Calculated properties

Calculations on substitutional W on the Hf site near the interface of amorphous HfO2 on monolayer WS2 (5.7 Å into the amorphous HfO2 from interface 1, at a site bonded to 6 O, Fermi level at the VBM of monolayer WS2, against bcc W and hcp Hf) with r2SCAN+rVV10 (remark: one site in one model; not checked against measurements) yield a formation energy for a defect charge of +2 of 2.36 eV, a formation energy for a defect charge of +1 of 3.87 eV and a formation energy for a defect charge of 0 of 5.97 eV.
With r2SCAN on HSE06 geometries, we obtain for Ag on Ga's site in zinc-blende GaAs (F-43m) (charge -1, spin 1/2, about C1 symmetry, nucleus: Ga with 4 As at 2.42 to 2.46 Å, 2.42 Å from the atom with the most spin) (remark: sensitive to the k-mesh; the isotropic part lacks core polarization; in a test radical the isotropic part was over 25% off the all-electron value) a Fermi contact term for ⁶⁹Ga of -28.1 MHz and a dipolar hyperfine coupling T(⁶⁹Ga) (A∥ = A_iso + 2T) of -0.85 MHz.
With rev-vdW-DF2, we obtain for the band of the Si-O stretch of OH bonded to Hf and Si (one mode per cell) at the reacting site before the step O-HfI3* + H2O → O-HfI2(OH)* + HI (earlier: HfI4 binds at O-H and loses I as HI) on α-cristobalite SiO2(101) surface with 4.9 single silanol groups per nm² (lateral cell size 1.6 nm²) an average bond length for the stretching mode of 1.692 Å.
With r2SCAN+rVV10, we obtain for ZrO2, tetragonal, S.G. P42/nmc, 6.25% of cation sites occupied by Sn (on a (001) polar-phase template at 0% epitaxial strain, in its own energetically favored orientation, one Zr30Sn2O64 quasirandom configuration) (remark: not checked against measurements) a pseudocubic lattice parameter, shortest axis of 5.057 Å, an intermediate axis length of the pseudocubic unit cell of 5.084 Å and a longest edge of the pseudocubic cell of 5.275 Å.
Calculations on a Ga atom (neighbours O at 1.85, 1.91, 2.04 and 2.09 Å; H at 1.62 Å; nearest metal In at 3.07 Å; 1.62 Å from the defect) at an O vacancy holding one H (charge -1; as H on metal; the missing O was bonded to 2 In and 1 Ga; nearest metals Ga at 1.9 Å, In at 2.3 Å, In at 2.3 Å, In at 3.3 Å and In at 3.5 Å) in amorphous InGaZnO_x (In/Ga/Zn molar ratio 3/2/1) with LAK ΔSCF on r2SCAN geometries (remark: not checked against measurements; a learned potential made the glass; it may ionize in a larger cell; metals trap two of the electrons, and in HSE06 such forms are almost never as stable as charge +1; without the cell's charged background, about 0.2 eV higher per unit of positive charge) yield a Ga 2p XPS binding energy shift vs. the mean over Ga atoms in the defect-free film of -0.20 eV.
With rev-vdW-DF2, we obtain for SiH3N(CH3)2 adsorbed on Ni-terminated δ-Ni2Si(100) (axes b < a < c) precovered with 5.7 Cl per nm² (1.05 nm² cell) (remark: the layer rearranges into a higher form than its reference, and a lower one may exist; it may split as it lands) a q_ads (Bader) of 0.25 e, a change in work function due to adsorption of -0.64 eV and a highest harmonic vibrational frequency of the adsorbate of 3024 1/cm.
With r2SCAN+rVV10, we obtain for layered hexagonal (held flat) AlN with Mg on 8.33% of the cation sites and Zr on 8.33% of the cation sites (clamped to the wurtzite phase's (0001) plane at +1% biaxial strain, one quasi-random Al40Mg4Zr4N48 cell) a mean Bader charge on Al atoms of 2.52 e, a mean Bader charge on Mg atoms of 1.70 e, a mean Bader charge on Zr atoms of 2.29 e and a mean Bader charge on N atoms of -2.43 e.
With r2SCAN meta-GGA, we obtain for an O atom (bonded to 3 Ga; 2.79 Å from the defect) at an O vacancy holding one H (charge -1; as H on metal; the missing O was bonded to 1 In and 2 Ga; nearest metals Ga at 1.4 Å, Ga at 1.6 Å, In at 2.4 Å, Ga at 2.8 Å and Ga at 3.4 Å) in amorphous ternary oxide containing indium and gallium in a mole ratio of 1 to 5 (remark: not checked against measurements; a learned potential made the glass; metals trap two of the electrons, and in HSE06 such forms are almost never as stable as charge +1; without the cell's charged background, about 0.2 eV higher per unit of positive charge; with the core hole its sign may differ) an initial-state O 1s core-level binding energy shift relative to the O average in the defect-free film of 0.63 eV and an initial-state O 1s core-level binding energy shift relative to the same atom in the defect-free structure of -0.04 eV.
With rev-vdW-DF2 with HSE06 band edges, we obtain for the Mn interstitial (Mn(i)) in cubic ordered Ga0.25Al0.75P (P-43m) (ordered compound, μ_i set to the pure elements) (remark: a lower state may be missing; not checked against measurements) a formation energy with the Fermi level at midgap of 1.80 eV and a defect charge state q (E_F at midgap) of 1 e.
With r2SCAN meta-GGA, we obtain for a Ru atom occupying a Si lattice site (Ru(Si)) in hexagonal Pd2Si (P-62m) (most stable of the symmetry-inequivalent sites) a Bader charge on Ru of 0.07 e, a Ru site moment, m(Ru) of 1.78 μB, a relaxation volume ΔV_rel of 10.8 Å3, a nearest Ru–Pd separation of 2.54 Å and a nearest Ru–Si separation of 2.55 Å.
With r2SCAN meta-GGA, we obtain for (111) cleavage with Cu replacing Rh atoms at the fracture plane in cubic Rh (Fm-3m) (copper sheet concentration 4.0/nm², equivalent to 1 in every 4 primitive planar cells, neutral supercell, split at an interlayer distance of 2.19 Å) (remark: not checked against measurements; r2SCAN probably overstates the clean faces' magnetism) a rigid ΔW_sep per Cu atom (doped minus pure crystal) of -0.35 eV, a critical cleavage stress σ_c for rigid separation of 32.6 GPa and a relative change in cohesive strength (peak traction) vs. the pure crystal of -5.7 %.
With HSE06 on r2SCAN geometries, we obtain for an O atom (bonded to 4 In; 3.56 Å from the defect) at an O vacancy (charge 0; the missing O was bonded to 1 In and 2 Ga; nearest metals In at 1.5 Å, Ga at 1.6 Å, Ga at 2.4 Å, Zn at 2.7 Å and In at 3.4 Å) in amorphous InGaZnO_x (In/Ga/Zn molar ratio 3/1/1) (remark: such values missed their lab check; a learned potential made the glass) a ¹⁷O quadrupolar coupling constant C_Q of 1.40 MHz.